S at the Σ9 symmetric tilt grain boundary with [1-10] tilt axis and (221) habit plane in fcc Ir, 1 solute atom per 0.89 nm²
functional: PBEsol
remark: the same calculation in r2SCAN missed its lab check
min E_seg vs. substitutional solute in bulk Ir (E_seg < 0: segregation favored): -1.48 eV

oxygen at the coincidence-lattice interface of iridium (111) with the nitrogen-terminated (111) face of TiN, solute at the most stable interstitial site, one per 1.02 nm², 16:13 coincidence cell, 13.9° rotation, TiN strained by 0.8% and 0.8%
functional: r2SCAN
remark: not checked against measurements; an idealized interface, with no sites tried inside the TiN
energy change on moving the solute from a substitutional site in bulk Ir to the segregation site: -2.24 eV